gallium zinc oxide (amorphous, 1 Ga per 1 Zn), Zn atom (bonded to 4 O; 3.55 Å from the defect) at an O vacancy (charge +2; the missing O was bonded to 4 Zn; nearest metals Zn at 1.8 Å, Zn at 2.1 Å, Zn at 2.4 Å, Zn at 2.5 Å and Ga at 3.0 Å) by DFT (r2SCAN) (remark: such values missed their lab check; a learned potential made the glass) => ⁶⁷Zn C_Q 21.7 MHz, quadrupolar asymmetry parameter η_Q 0.81
indium zinc oxide (amorphous, 1 In per 3 Zn), Zn atom (bonded to 4 O; 2.46 Å from the defect) at an O vacancy (charge 0; the missing O was bonded to 1 In and 3 Zn; nearest metals Zn at 1.5 Å, Zn at 1.5 Å, In at 2.1 Å, Zn at 2.5 Å and Zn at 3.0 Å) by HSE06 on r2SCAN geometries (remark: such values missed their lab check; a learned potential made the glass; it may ionize in a larger cell; the sign means little, as η is near 1) => ⁶⁷Zn C_Q -24.6 MHz
indium zinc oxide (amorphous, 1 In per 5 Zn), Zn atom (bonded to 4 O at 1.93 to 2.20 Å), non-defective cell, melt-quench realization 5 by HSE06 on r2SCAN geometries (remark: such values missed their lab check; a learned potential made the glass; the sign means little, as η is near 1) => ⁶⁷Zn C_Q 28.4 MHz
amorphous In-Ga-Zn oxide (In:Ga:Zn = 3:1:2), Zn atom (bonded to 4 O; 2.81 Å from the defect) at an O vacancy (charge +2; the missing O was bonded to 2 In, 1 Ga and 1 Zn; nearest metals In at 2.0 Å, Ga at 2.1 Å, In at 2.6 Å, Zn at 2.8 Å and Zn at 3.2 Å) by DFT (r2SCAN) (remark: such values missed their lab check; a learned potential made the glass; includes a lasting rearrangement of the glass) => ⁶⁷Zn C_Q 37.3 MHz, quadrupolar asymmetry parameter η_Q 0.41
indium zinc oxide (amorphous, 1 In per 2 Zn), Zn atom (with a share of the trapped electrons; neighbours O at 1.96, 2.02 and 2.06 Å; nearest metal Zn at 2.46 Å; 1.78 Å from the defect) at an O vacancy holding one H (charge -1; as H on metal; the missing O was bonded to 5 Zn; nearest metals Zn at 1.8 Å, Zn at 1.9 Å, Zn at 2.1 Å, Zn at 2.2 Å and Zn at 2.3 Å) by LAK on r2SCAN geometries (remark: such values missed their lab check; a learned potential made the glass; it may ionize in a larger cell; metals trap two of the electrons, and in HSE06 such forms are almost never as stable as charge +1) => ⁶⁷Zn C_Q -15.4 MHz, quadrupolar asymmetry parameter η_Q 0.26
amorphous In-Zn oxide (In:Zn = 5:1), Zn atom (bonded to 4 O at 1.94 to 2.07 Å), defect-free, quenched sample 3 by HSE06 on r2SCAN geometries (remark: such values missed their lab check; a learned potential made the glass) => ⁶⁷Zn C_Q -14.5 MHz
amorphous In-Ga-Zn-O (In:Ga:Zn = 3:1:1), Zn atom (bonded to 5 O; to 4 O without the defect; 3.97 Å from the defect) at interstitial H (charge -1; as H on metal; nearest metals Zn at 1.6 Å, Ga at 1.8 Å, In at 3.1 Å, In at 3.3 Å and In at 3.3 Å) by HSE06 on r2SCAN geometries (remark: such values missed their lab check; a learned potential made the glass; usually not the lowest form at this charge) => ⁶⁷Zn C_Q 18.5 MHz
amorphous Ga-Zn oxide (Ga:Zn = 1:2), Zn atom (bonded to 3 O and 1 H; to 4 O without the defect; 1.68 Å from the defect) at interstitial H (charge -1; as H on metal; nearest metals Ga at 1.7 Å, Zn at 1.7 Å, Ga at 2.6 Å, Zn at 2.9 Å and Zn at 3.3 Å) by HSE06 on r2SCAN geometries (remark: such values missed their lab check; a learned potential made the glass; usually not the lowest form at this charge) => ⁶⁷Zn C_Q -19.3 MHz
amorphous In-Ga-Zn oxide (In:Ga:Zn = 5:1:6), Zn atom (bonded to 4 O; 3.08 Å from the defect) at an O vacancy holding two H (charge +2; as one H on metal and a hydroxyl; the missing O was bonded to 1 In and 2 Zn; nearest metals Zn at 1.9 Å, Zn at 2.0 Å, In at 2.2 Å, Zn at 2.7 Å and Zn at 3.1 Å) by LAK on r2SCAN geometries (remark: such values missed their lab check; a learned potential made the glass) => ⁶⁷Zn C_Q 22.8 MHz
amorphous In-Ga-Zn-O (In:Ga:Zn = 1:3:6), Zn atom (bonded to 4 O; 3.88 Å from the defect) at an O vacancy holding one H (charge +1; as H on metal; the missing O was bonded to 4 Zn; nearest metals Zn at 1.8 Å, Zn at 2.1 Å, Zn at 2.7 Å, Zn at 2.8 Å and Ga at 3.5 Å) by DFT (r2SCAN) (remark: such values missed their lab check; a learned potential made the glass) => ⁶⁷Zn C_Q 17.1 MHz, quadrupolar asymmetry parameter η_Q 0.64
indium zinc oxide (amorphous, 2 In per 1 Zn), Zn atom (bonded to 4 O; 3.84 Å from the defect) at interstitial H (charge +1; as a hydroxyl; nearest metals Zn at 2.4 Å, In at 2.5 Å, Zn at 2.5 Å, In at 2.9 Å and Zn at 3.1 Å) by LAK on r2SCAN geometries (remark: such values missed their lab check; a learned potential made the glass) => ⁶⁷Zn C_Q 35.8 MHz
amorphous Ga-Zn oxide (Ga:Zn = 1:5), Zn atom (bonded to 4 O at 1.95 to 2.09 Å), defect-free, quenched sample 7 by HSE06 on r2SCAN geometries (remark: such values missed their lab check; a learned potential made the glass; the sign means little, as η is near 1) => ⁶⁷Zn C_Q 17.8 MHz